Computed values

Formula, Theory, Remark, Result
R-3m NaHoS2(0001) on I222 Ag2BaSnSe4(001), r²SCAN+rVV10, -, interface separation energy 0.492 J/m^2; minimum atom–atom distance between film and substrate 2.49 Å; dipole-induced potential shift at the interface -1.92 eV
tetragonal Sn(100) grown on monoclinic Pd7Se2(001), r²SCAN+rVV10, -, interface separation energy 2.27 J/m^2; minimum atom–atom distance between film and substrate 2.57 Å; contact potential -0.820 eV
cubic BaMoO3(111) grown on rhombohedral In6WO12(0001), r²SCAN+rVV10, this method failed a lab check: work of separation, interface separation energy 2.98 J/m^2
hexagonal Hf5Ge3(0001) grown on fcc Au(111), r²SCAN+rVV10, -, interface separation energy 3.72 J/m^2; minimum atom–atom distance between film and substrate 2.57 Å; contact potential -2.12 eV
"rhombohedral B6As(01-12) grown on hexagonal MoTe2(0001), fit 2", r²SCAN+rVV10, -, interface separation energy 0.455 J/m^2; minimum atom–atom distance between film and substrate 2.43 Å; dipole-induced potential shift at the interface 0.0105 eV
"tetragonal WSi2(001) grown on fcc Cu(100), fit 4", r²SCAN+rVV10, -, interface separation energy 3.36 J/m^2; minimum atom–atom distance between film and substrate 2.23 Å; contact potential 0.0513 eV
hexagonal Nb2GaC(0001) grown on rhombohedral RbLuSe2(0001), r²SCAN+rVV10, this method failed a lab check: work of separation, interface separation energy 0.389 J/m^2
"Im-3m Nb(110) on R-3m KLaO2(10-14), fit 3", r²SCAN+rVV10, this method failed a lab check: work of separation, interface separation energy 1.12 J/m^2
bilayer CaTeO3, r²SCAN+rVV10, -, separation work 0.346 J/m^2; interfacial shear stiffness 47.5 GPa/nm; vdW gap between facing atomic planes 2.09 Å
rhombohedral LaAlO3(0001) grown on orthorhombic BaSiO3(001), r²SCAN+rVV10, -, interface separation energy 1.01 J/m^2; minimum atom–atom distance between film and substrate 2.44 Å; dipole-induced potential shift at the interface 0.521 eV
fcc Pt(111) grown on tetragonal W5Si3(110), r²SCAN+rVV10, -, interface separation energy 5.28 J/m^2; minimum atom–atom distance between film and substrate 2.43 Å; contact potential 1.15 eV
P-4m2 InGaAs2(112) [zincblende (110)] on R-3m CuAlO2(01-12), r²SCAN+rVV10, -, interface separation energy 0.801 J/m^2; minimum atom–atom distance between film and substrate 2.16 Å; dipole-induced potential shift at the interface 0.468 eV
"fcc Cu(100) grown on cubic Nb3Pt(110), fit 4", r²SCAN+rVV10, -, interface separation energy 3.97 J/m^2; minimum atom–atom distance between film and substrate 2.62 Å; contact potential 0.545 eV
"orthorhombic CrB(010) grown on bcc W(110), fit 2", r²SCAN+rVV10, -, interface separation energy 6.02 J/m^2; minimum atom–atom distance between film and substrate 2.11 Å; contact potential -0.00416 eV
"tetragonal Sn(110) grown on fcc Al(111), fit 3", r²SCAN+rVV10, -, interface separation energy 1.41 J/m^2; minimum atom–atom distance between film and substrate 2.74 Å; contact potential 0.416 eV
"hexagonal GaN(11-20) grown on kesterite Cu2ZnSnS4(001), fit 3", r²SCAN+rVV10, -, interface separation energy 1.55 J/m^2; minimum atom–atom distance between film and substrate 1.93 Å; dipole-induced potential shift at the interface 1.16 eV
"monoclinic MoO2(010) grown on cubic Ca(100), fit 4", r²SCAN+rVV10, -, interface separation energy 2.46 J/m^2; minimum atom–atom distance between film and substrate 2.23 Å; contact potential 1.95 eV
I4/mmm TiAl3(112) on Pbcm TlF(100), r²SCAN+rVV10, this method failed a lab check: work of separation, interface separation energy 0.676 J/m^2
tetragonal CsAuCl3(001) grown on tetragonal ZnGa2S4(100), r²SCAN+rVV10, -, interface separation energy 0.118 J/m^2; minimum atom–atom distance between film and substrate 3.49 Å; dipole-induced potential shift at the interface -0.222 eV
trigonal GeO2(10-10) grown on hexagonal WSe2(0001), r²SCAN+rVV10, -, interface separation energy 0.265 J/m^2; minimum atom–atom distance between film and substrate 3.06 Å; dipole-induced potential shift at the interface 0.311 eV
"trigonal B2O3(10-11) grown on cubic BaSnO3(110), fit 2", r²SCAN+rVV10, -, interface separation energy 1.06 J/m^2; minimum atom–atom distance between film and substrate 1.43 Å; dipole-induced potential shift at the interface 1.12 eV
orthorhombic BaSi2O5(100) grown on orthorhombic BaSiO3(001), r²SCAN+rVV10, -, interface separation energy 0.804 J/m^2; minimum atom–atom distance between film and substrate 2.53 Å; dipole-induced potential shift at the interface -0.704 eV
rhombohedral RbLaO2(10-14) grown on cubic GaAs(110), r²SCAN+rVV10, -, interface separation energy 0.567 J/m^2; minimum atom–atom distance between film and substrate 1.83 Å; dipole-induced potential shift at the interface -2.10 eV
tetragonal CoPt(101) grown on hexagonal Ru(0001), r²SCAN+rVV10, -, interface separation energy 5.00 J/m^2; minimum atom–atom distance between film and substrate 2.63 Å; contact potential -0.0647 eV
"tetragonal WO3(001) grown on cubic Si(110), fit 3", r²SCAN+rVV10, -, interface separation energy 1.48 J/m^2; minimum atom–atom distance between film and substrate 1.68 Å; dipole-induced potential shift at the interface 1.64 eV
Fm-3m KBr(100) on I4/mmm Ca4Sb2O(001), r²SCAN+rVV10, -, interface separation energy 0.638 J/m^2; minimum atom–atom distance between film and substrate 3.04 Å; dipole-induced potential shift at the interface -1.16 eV
cubic ZnGa2O4(111) grown on hexagonal ZnO(11-20), r²SCAN+rVV10, -, interface separation energy 1.90 J/m^2; minimum atom–atom distance between film and substrate 1.79 Å; dipole-induced potential shift at the interface -0.911 eV
rock-salt CdO(100) grown on hexagonal ZnO(10-10), r²SCAN+rVV10, -, interface separation energy 1.32 J/m^2; minimum atom–atom distance between film and substrate 2.07 Å; dipole-induced potential shift at the interface -1.36 eV
R-3m Ba2PCl(0001) on I-42d CuAlS2(103), r²SCAN+rVV10, -, interface separation energy 0.889 J/m^2; minimum atom–atom distance between film and substrate 2.20 Å; dipole-induced potential shift at the interface -1.25 eV
rhombohedral Bi3Se4(0001) grown on rhombohedral CaSnF6(01-12), r²SCAN+rVV10, this method failed a lab check: work of separation, interface separation energy 0.232 J/m^2
fcc Pd(100) grown on cubic BaSnO3(100), r²SCAN+rVV10, this method failed a lab check: work of separation, interface separation energy 1.87 J/m^2
cubic SrSe(100) grown on rhombohedral Ca2PI(10-14), r²SCAN+rVV10, -, interface separation energy 0.998 J/m^2; minimum atom–atom distance between film and substrate 2.95 Å; dipole-induced potential shift at the interface -0.537 eV